r2SCAN+rVV10 predicts that Fm-3m Au(111) on P63/mmc Hf(0001) has a work of separation of 3.78 J/m², a shortest distance across of 2.73 Å and a contact potential of 0.75 eV.
a dielectric-dependent hybrid + SOC predicts that SrHfO3/Ba0.5Ca0.5Zr0.25Ti0.75O3 on Ca0.5Pb0.5SnO3(001) has a hole barrier from the first layer into the second of -0.461 eV, a computed first layer's gap of 6.308 eV and a computed second layer's gap of 3.558 eV.
r2SCAN+rVV10 with HSE06 band edges predicts that Fm-3m Pd(100) on C2/c V2Se9(110) (remark: this method failed a lab check: a barrier's change between two metals on one substrate) has an electron barrier of 0.93 eV and a hole barrier of 0.61 eV.
r2SCAN+rVV10 with HSE06 band edges gives Pnma BaCO3(001) on R-3m RbHoO2(0001) (remark: 4f levels left out) a valence offset (film less substrate) of -1.21 eV and a conduction offset (film less substrate) of -0.01 eV.
r2SCAN+rVV10 predicts that P3̄m1 Co₂AlSi₂(112̄0) grown on F4̄3m gallium phosphide (110) has a shortest distance across of 2.22 Å and an interface dipole of 0.31 eV.
r2SCAN+rVV10 with HSE06 band edges predicts that a R3̄m PtCoO₂(0001)/P3₂21 silica(011̄1) Schottky contact (remark: this method failed a lab check: a barrier's change between two metals on one substrate) has an electron barrier of 3.51 eV and a hole barrier of 4.36 eV.
r2SCAN+rVV10 gives P4/mmm MnIr(101) on Fm-3m Rh(111) a work of separation of 5.20 J/m², a shortest distance across of 2.65 Å and a contact potential of -0.24 eV.
r2SCAN+rVV10 gives P6₃/mmc rhodium monotelluride (101̄0) grown on Pm3̄m barium stannate (110) a shortest distance across of 2.23 Å and an interface dipole of 0.07 eV.
r2SCAN with HSE06 band edges gives a barium monosilicide/4H-SiC(0001̄) stack (remark: this method failed its lab check) an electron barrier of 1.92 eV and a hole barrier of 1.21 eV.
r2SCAN+rVV10 predicts that Pa3̄ ruthenium diselenide (100) grown on Pna2₁ bismuth indate (110) has a work of separation of 0.61 J/m², a shortest distance across of 2.49 Å and an interface dipole of 0.67 eV.
r2SCAN+rVV10 gives P6₃/mmc magnesium(0001) grown on I4̄2d copper gallium telluride (103) (remark: this method failed a lab check: work of separation) a work of separation of 1.00 J/m².
r2SCAN+rVV10 predicts that P2₁/m tantalum trisulfide (101̄) grown on Fm3̄m titanium nitride (100) has a work of separation of 0.81 J/m², a shortest distance across of 2.48 Å and a contact potential of 2.06 eV.
r2SCAN+rVV10 predicts that P3̄m1 platinum diselenide (0001) grown on Fm3̄m barium oxide (100) (remark: this method failed a lab check: work of separation) has a work of separation of 0.45 J/m².
HSE predicts that H_i at the TiC(111)/4H-SiC(0001) interface (3.05 x 10^14 cm^-2) (remark: a nearly equal site gives another shift; a lone dopant may differ; an idealized interface; the same calculation in r2SCAN failed its lab check on Si and Ge) has a shift of the electron barrier (doped less clean) of -0.07 eV.
r2SCAN+rVV10 with HSE06 band edges predicts that a Fm3̄m tantalum carbide (100)/P4₂/ncm gold(I) bromide (001) Schottky contact (remark: this method failed a lab check: a barrier's change between two metals on one substrate) has an electron barrier of 0.66 eV and a hole barrier of 1.84 eV.
r2SCAN+rVV10 predicts that Fd3̄m LaRh₂(100) grown on I4/mcm silver tetrafluoroaurate (100) has a shortest distance across of 2.18 Å and an interface dipole of -3.12 eV.
r2SCAN+rVV10 gives P63/mmc WB2(10-12) on Fm-3m MgO(100) a shortest distance across of 2.12 Å and an interface dipole of 1.73 eV.
r2SCAN+rVV10 predicts that a tin(100)/Ga-terminated Ti₂GaC(0001) stack has a work of separation of 1.46 J/m², a work of adhesion (at most twice the metal's surface energy) of 1.19 J/m², a contact angle of 0 degrees and a spacing of 2.42 Å.
r2SCAN+rVV10 predicts that I4/mcm dimolybdenum boride (211) grown on I4₁/amd tin(110) has a work of separation of 2.69 J/m², a shortest distance across of 2.39 Å and a contact potential of 0.20 eV.
r2SCAN+rVV10 gives a nickel(001)/Ru-terminated ruthenium monosilicide (111) stack (remark: this method failed its lab check) a work of separation of 3.85 J/m², a work of adhesion (at most twice the metal's surface energy) of 3.85 J/m² and a contact angle of 71 degrees.
r2SCAN+rVV10 predicts that Au(111) on TaN-ended Ta2N(11−21) (ε-Fe2N structure) has a work of separation of 3.08 J/m² and a spacing of 2.26 Å.
a dielectric-dependent hybrid + SOC predicts that the barium zirconate–lanthanum lutetium oxide heterointerface, (001) orientation, at the in-plane lattice constant of LaInO₃ has a hole barrier from the first layer into the second of -0.805 eV, a computed first layer's gap of 5.265 eV and a computed second layer's gap of 6.608 eV.
r2SCAN+rVV10 predicts that Pnnm PtGe2(010) on R-3m CuFeO2(01-12) has a shortest distance across of 1.88 Å and an interface dipole of -0.12 eV.
r2SCAN+rVV10 gives an aluminum(111)/Al-terminated aluminum diboride (101̄4) stack a work of separation of 1.87 J/m², a work of adhesion (at most twice the metal's surface energy) of 1.87 J/m², a contact angle of 35 degrees and a spacing of 1.83 Å.
r2SCAN+rVV10 predicts that Pm-3m LaMg(111) on P-3m1 BaMg2Sb2(0001) has a shortest distance across of 2.97 Å and an interface dipole of -0.80 eV.
HSE predicts that F4̄3m zinc sulfide (110) with a F4̄3m beryllium selenide (110) overlayer (remark: this method missed its lab check) has a conduction offset (film less substrate) of 0.40 eV.
r2SCAN with HSE06 band edges predicts that an osmium/boron arsenide (110) stack (remark: this method failed a lab check: a barrier's change between two contacts on one III–V crystal; this method failed a lab check: a barrier's change between two nitrides or other such compounds on Si or Ge) has an electron barrier of 1.22 eV and a hole barrier of 0.54 eV.
r2SCAN with HSE06 band edges predicts that TiRu on AlGaN2(0001) (remark: this method failed its lab check) has an electron barrier of 0.96 eV and a hole barrier of 3.23 eV.
r2SCAN with HSE06 band edges gives a Ti₃Pd₅/diamond(110) stack (remark: this method failed its lab check) an electron barrier of 4.29 eV and a hole barrier of 1.00 eV.
r²SCAN gives WN on InAs(110) an interface energy of -0.81 J/m².
a dielectric-dependent hybrid + SOC gives the YₓBi₁₋ₓInO₃ (x = 0.5)–lanthanum scandate heterointerface, (001) orientation, at the in-plane lattice constant of LaScO₃ a hole barrier from the first layer into the second of 0.668 eV, a computed first layer's gap of 4.182 eV and a computed second layer's gap of 6.168 eV.
r2SCAN+rVV10 with HSE06 band edges predicts that F-43m InP(111)B on R-3c Al2O3(0001) has a valence offset (film less substrate) of 2.38 eV and a conduction offset (film less substrate) of -4.44 eV.